Computed values

According to DFT-HSE06, ZrSnTe3 (P21/m, no. 11) has a magnetic moment of 0.0 Bohr magnetons per atom. At the DFT-r2SCAN level, Th2FeB10 (Pbam) shows a magnetic moment of 0.0 Bohr magnetons per atom. According to r2SCAN+rVV10, Bi2CuI7 (P1, no. 1) has an incompressibility of 18 GPa. At the anisotropic Eliashberg theory in r2SCAN level, MgTi4N5 (I4/m, no. 87) (spin-orbit: if heavy) shows an anisotropic Eliashberg Tc (r2SCAN, with any spin-orbit correction) of 2.3 K. At the DFT-r2SCAN level, TiTaN2 (P4/mmm, no. 123) shows an average volume per atom of 10 Å³/atom. At the r2SCAN+U level, Ag4PbNiO6 (P312, no. 149) shows a shear modulus of 27 GPa and a Young's modulus of 77 GPa. At the DFT-r2SCAN level, WMo (Cmmm) shows an incompressibility of 297 GPa. At the DFT-r2SCAN level, a (100) slab of AgScO2 (Pna21, no. 33) shows a specific surface energy of 0.9 J m-2.